(100) IrGe surface in Pnma, film thickness 11.1 Å; r²SCAN; surface energy: 2.23 J/m²
(110) BiCaS₂Br surface in C2/m, film thickness 7.7 Å; DFT-LDA; electron affinity χ: 4.20 eV